{"formula": "tetragonal Hf2PtSi2", "sg": "P4/mbm", "case": "(100) face, thickness t = 6.3 Å", "xc": "r2SCAN meta-GGA", "⟨d_NN⟩ [Å]": 2.545, "z_max − z_min of the slab's atomic positions [Å]": 5.242, "minimum distance between any two atoms [Å]": 2.401}